First-principles data

compound & space group & theory & remark & excess enthalpy over a mechanical mixture of R-3m Bi2Te2Se and R-3m Bi2Te2S [meV per atom] \\
\hline
Bi4Te4SeS & P2/m & vdW-DF3-opt1 & doubtful: it includes the strain energy of another functional's geometry & 2.258 \\